Calculated properties

InSiO$_3$ (P-31m, #162), (11-20) surface plane, thickness t = 9.5 Å by LDA (remark: doubtful: it includes the strain energy of another functional's geometry) => surface energy 1.26 J/m²
ScAu$_2$Zn$_2$Ga (P-3m1, #164), (11-20) surface plane, thickness t = 8.9 Å by r²SCAN => surface energy 1.01 J/m²
LaAuGe (P-6m2, #187), (11-20) surface plane, thickness t = 8.8 Å by r2SCAN+SOC (remark: doubtful: it includes the strain energy of another functional's geometry) => surface energy 1.22 J/m²
Pt$_5$Zn$_4$Ga (P4/mmm, #123), (101) surface plane, thickness t = 8.4 Å by vdW-DF2 (remark: doubtful: it includes the strain energy of another functional's geometry) => surface energy 0.59 J/m²
NiAu$_3$ (P4/mmm, #123), (110) surface plane, thickness t = 8.2 Å by r²SCAN => surface energy 1.30 J/m²
Y$_2$ScAlO$_6$ (R-3, #148), (11-20) surface plane, thickness t = 8.2 Å by MACE-MPA-0 (machine-learned potential) => surface energy 1.04 J/m²
RuP$_3$ (P-1, #2), (001) surface plane, thickness t = 18.1 Å by PBEsol => surface energy 1.95 J/m²
Nb$_2$Ni$_2$GeSi (Pmc2$_1$, #26), (010) surface plane, thickness t = 14.2 Å by MACE-MPA-0 (machine-learned potential) => surface energy 2.12 J/m²
In3Se2S2 (C2/m), (110) surface, 7.4 Å film by HSE06 (remark: doubtful: it includes the strain energy of another functional's geometry) => surface energy 0.43 J/m²
FrRb$_4$H$_5$ (Immm, #71), (100) surface plane, thickness t = 8.5 Å by HSE06 => surface energy 0.23 J/m²
Sc$_5$ZrRu$_6$ (Immm, #71), (001) surface plane, thickness t = 20.2 Å by PBEsol => surface energy 2.07 J/m²
Cr$_2$NbMoN$_4$ (P3m1, #156), (11-20) surface plane, thickness t = 7.0 Å by MACE-MPA-0 (machine-learned potential) => surface energy 1.92 J/m²
D024 TiPt$_3$, (0001) surface plane, thickness t = 4.5 Å by PET-OMat-S (machine-learned potential) => surface energy 1.55 J/m²
Cd4HgSe5 (I-4m2), (100) surface, 6.5 Å film by PBEsol => surface energy 0.34 J/m²
PtPd$_3$ (P-6m2, #187), (11-20) surface plane, thickness t = 5.5 Å by PBEsol => surface energy 2.07 J/m²
Ta$_2$Mn$_3$Si (P6$_3$/mmc, #194), (10-10) surface plane, thickness t = 8.3 Å by HISS (remark: doubtful: it includes the strain energy of another functional's geometry) => surface energy 2.31 J/m²
MnCoO$_4$ (Imma, #74), (110) surface plane, thickness t = 4.0 Å by r²SCAN (remark: doubtful) => surface energy 1.14 J/m²
ordered Ba$_{0.5}$Ca$_{1.5}$Ge (Pmc2$_1$, #26), (110) surface plane, thickness t = 8.6 Å by LDA (remark: doubtful: it includes the strain energy of another functional's geometry) => surface energy 0.73 J/m²
Nb8Mn (I4/mmm), (100) surface, 19.3 Å film by PBEsol => surface energy 2.59 J/m²
CaYAgS$_3$ (P2$_1$/m, #11), (010) surface plane, thickness t = 7.8 Å by r2SCAN+SOC (remark: doubtful: it includes the strain energy of another functional's geometry) => surface energy 0.77 J/m²
K$_2$Pd$_3$Se$_4$ (Fmmm, #69), (110) surface plane, thickness t = 5.5 Å by HISS (remark: doubtful: it includes the strain energy of another functional's geometry) => surface energy 0.68 J/m²
Mg$_5$Zn$_4$Al$_4$ (I4/m, #87), (101) surface plane, thickness t = 7.6 Å by PBEsol+D3(BJ) (remark: doubtful: it includes the strain energy of another functional's geometry) => surface energy 1.30 J/m²
Ta4TiC5 (Immm), (010) surface, 6.6 Å film by MACE-MPA-0 (machine-learned potential) => surface energy 2.08 J/m²
TaRh$_3$ (P6$_3$/mmc, #194), (0001) surface plane, thickness t = 4.4 Å by PET-MAD-S 1.6 (machine-learned potential) => surface energy 2.49 J/m²